Simulation summary

With transition-state theory on HSE06-D3(BJ)//r²SCAN+rVV10, we obtain for the reaction O-H* + HfCpCl3 → O-Hf(C5H5)Cl2* + HCl (HfCpCl3 = trichloro(cyclopentadienyl)hafnium) at a full inhibitor layer of (dimethylamino)trimethylsilane (bound by SiMe3(NMe2) + H* → SiC3H9* + C2H7N; 2.5 per nm²) on amorphous HfO2 with 6.7 OH per nm² (1.19 nm² cell, gas at 10 Pa) (remark: not checked against measurements; from a constrained structure, not a true saddle; one patch of a glass that a learned potential made; with estimated vibrations) an Arrhenius activation energy of the surface reaction starting from the adsorbed state at 250 °C of 1.54 eV and a log10 of the reaction probability per surface collision at 250 °C of -13.6. With transition-state theory on r²SCAN+rVV10, we obtain for the reaction C2H5S* + H2 → C2H6S + H* at a full inhibitor layer of diethyl sulfide (bound by Et2S → C2H5S* + C2H5*; 2.2 per nm²) on bare TiN(100) (1.78 nm² cell, gas at 10 Pa) (remark: this method missed its lab check on layers' densities and losses) a log10 of the desorption rate constant of the gaseous product in s⁻¹ at 250 °C of 6.5 and a log10 of the reaction probability per surface collision at 250 °C of -13.3.